Simulation summary

When NiO [R-3m] (+1.5% uniaxial strain along [1-100], other dimensions held) is calculated with PBEsol+SOC (remark: doubtful), the hole effective mass (harmonic mean over directions) is 0.902 m_e. Experiment gives unstrained NiO (rocksalt, Fm-3m) a hole mass of 6 m_e. When ordered AlP₀.₂Sb₀.₈ [#82] is calculated with optB88-vdW, the hole effective mass (harmonic mean over directions) is 0.227 m_e. We ran LDA on C16H11IO [P1] (at 1 GPa) and found that its hole effective mass (harmonic mean over directions) is 2.354 m_e. We ran r²SCAN+D3(BJ) on Na2HgSiSSe3 [Cm] and found that its hole effective mass (harmonic mean over directions) is 0.968 m_e. When C20H14N2 [P-1] (at 2 GPa) is calculated with r²SCAN+D3(BJ)-ATM, the hole effective mass (harmonic mean over directions) is 2.592 m_e. When C₄H₂₀Cl₆Ir₂O₆ [#2] (+1.6% (001) biaxial strain, out-of-plane dimension fixed) is calculated with HSE06+D3(BJ) (remark: doubtful), the hole effective mass (harmonic mean over directions) is 8.086 m_e. We ran r2SCAN on Sc2Hg3Sb4 [P-43m] (+3.6% uniaxial strain along [110]) and found that its hole effective mass (harmonic mean over directions) is 0.132 m_e, its strain energy per atom is 4.829 meV per atom and its uniaxial normal stress (compression negative) is 1.388 GPa. We ran r2SCAN on ScAgSn2Se4 [P1] and found that its hole effective mass (harmonic mean over directions) is 0.354 m_e and its relative energy E_rel (reference: P2/m ordering) is -30.45 meV per atom. We ran PBEsol on Ba₄Au₂SbP [#10] and found that its hole effective mass (harmonic mean over directions) is 0.205 m_e, its Voigt–Reuss–Hill shear modulus is 10.18 GPa, its aggregate Young's modulus Y (VRH) is 26.22 GPa, its Voigt-Reuss-Hill Poisson ratio ν_VRH is 0.288 and its vL (polycrystal) is 2.338 km s⁻¹. We ran v2-sregTM on AgAlS₂ [#166] and found that its hole effective mass (harmonic mean over directions) is 0.688 m_e. We ran r²SCAN+D3(BJ) on Bi₂Al₂Te₃S₃ [#6] and found that its hole effective mass (harmonic mean over directions) is 0.474 m_e. When HfSn₂S₆ [#12] is calculated with vdW-DF-cx, the hole effective mass (harmonic mean over directions) is 0.670 m_e. We ran rMS-RPBEl on Ac₂SiI₂ [#164] (+2% (0001) biaxial strain, out-of-plane dimension fixed) and found that its hole effective mass (harmonic mean over directions) is 0.610 m_e. When PbHg₂SeTe₂ [#8] is calculated with r2SCAN, the hole effective mass (harmonic mean over directions) is 0.634 m_e. We ran r²SCAN+D3(BJ) on C₂₇H₂₂N₂O [#2] (3 GPa) (remark: doubtful: the cell isn't fully relaxed) and found that its hole effective mass (harmonic mean over directions) is 1.982 m_e. When CsKCa2Sb2 [P4mm] is calculated with MVS (remark: doubtful), the hole effective mass (harmonic mean over directions) is 3.011 m_e.